| formula | system | functional | remark | transition level above valence band of amorphous SiO2 (0/-2) [eV] | transition level below conduction band of amorphous SiO2 (0/-2) [eV] |
|---|---|---|---|---|---|
| interstitial O near the interface of SiO2 on Si0.5Ge0.5(001) strained to Si | 0.8 Å into the Si0.5Ge0.5 from interface 2, bonded to 2 Si at charge 0, bonded to 2 Si at charge -2 | hybrid DFT (HSE06) | one site in one model; one charge is only metastable; the defect moves or rebonds away from this site; not converged with the cell's size; its depth differs with its charge; this method missed its lab check | 6.50 | 0.97 |